Calculations on the Co_Mg defect in antifluorite Mg2Si (1 in every 16 substituted) with PBEsol+DMFT yield a largest long-lived d-shell local moment in the paramagnetic state of 1.643 μB and a largest instantaneous d-shell moment m_inst of 1.950 μB.
With DFT-HSE06, we obtain for Mg2Sn2GeO8 (C2) a volumetric mass density of 5.312 g/cm3, a mean nearest-neighbour distance of 1.966 angstrom, a lattice parameter a of 10.07 angstrom, a b of 5.931 angstrom, a c of 5.218 angstrom and a cell angle beta (conventional cell) of 102.5 deg.
With PET-OMat-S (machine-learned potential), we obtain for the Nb2C(10-10) surface (P-3m1) (8.1 Å thick layer) a surface energy γ of 2.74 J/m^2.
With DFT-r2SCAN, we obtain for the ordered Rb0.5Li0.5Br(001) surface (Immm) (7.7 Å thick layer) a surface energy γ of 0.24 J/m^2.
Calculations on the (100) surface of Ruddlesden-Popper Ba2ZrO4 (I4/mmm) (8.3 Å film) with r²SCAN+D3(BJ)-ATM yield an electron affinity χ of 0.68 eV.
With DFT-r2SCAN, we obtain for the (100) surface of Tl2TiO3 (Pnma) (6.3 Å film) an electron affinity χ of 2.28 eV.
Calculations on the ordered In0.6Ga0.4P0.2Sb0.8(11-20) surface (R3m) (8.8 Å thick layer) with HSEsol yield a theoretical bandgap of 1.26 eV.
With DFT-r2SCAN, we obtain for LaBiO4 (P21/c) a lattice parameter a of 7.946 angstrom, a b of 5.706 angstrom, a c of 8.002 angstrom and a cell angle beta (conventional cell) of 99.05 deg.